First-principles data

[SevenNet-0 (machine-learned potential)] BaPt2InSn (space group P2_1/m, No. 11): Hill-averaged shear modulus GH = 18.16 GPa, Young's modulus (Voigt–Reuss–Hill average) = 50.42 GPa, VRH Poisson's ratio = 0.389, longitudinal wave velocity of the polycrystalline aggregate = 3.134 km/s, polycrystalline shear wave velocity = 1.338 km/s, θD from the mean sound velocity = 154.2 K
[r²SCAN+D3(BJ)] Ag2GeS2Te (space group Imm2, No. 44): average volume per atom = 24.8 Å^3/atom
[LDA] Ir3Ni5Si8 (space group Cm), neutral Ni vacancy (next to 2 Ir, 2 Ni and 6 Si), 32-atom cell, from the pure elements (remark: doubtful: it includes the strain energy of another functional's geometry): ΔEf = 2.49 eV
[PBEsol] Cu2Al2S3Te (space group C2, No. 5): effective mass of electrons = 0.22 m_e
[PBEsol] Co4Ga3Ge (space group P4/mmm, No. 123): D(E) averaged from about 0.4 eV below to about 0.4 eV above EF = 0.590 states/eV per atom, largest on-site spin moment = 0.569 Bohr magnetons
[PET-OMat-S (machine-learned potential)] Mo6Ag (space group Fmmm, No. 69), (010) surface, slab thickness = 6.6 Å: surface energy σ = 2.37 J/m²
[MS0] Al6P3As2Sb (space group Cm), neutral Sb-on-Al antisite (site 2 of 6), 72-atom cell, from the pure elements (remark: doubtful: it includes the strain energy of another functional's geometry): ΔEf = 3.25 eV
[r²SCAN+D3(BJ)] Sn2SSe3 (space group Pmn2_1, No. 31), ultrathin sheet, 2L: cleavage energy Ecl = 0.30 J/m²
[HSE06] gasparite-(La) (LaAsO4), As-site Ge (Ge_As), site fraction 1/4: cell length a = 6.850 Å, b lattice parameter = 7.207 Å, c = 8.543 Å, mean dopant-site bond length (CN = 4) = 1.757 Å, relative variation of the volume per atom = 1.320 %
[r²SCAN] ZnHg4SeTe4 (space group P1, No. 1): ΔEf = -0.28 eV per atom
[r²SCAN] VFe2Pt3 (space group P4/mmm, No. 123), (110) surface, slab thickness = 7.6 Å (remark: doubtful): electron work function = 4.81 eV
[WC] Ti3Pt2NiAl3 (space group P-62m, No. 189): D(E) averaged from about 0.4 eV below to about 0.4 eV above EF = 0.646 states/eV per atom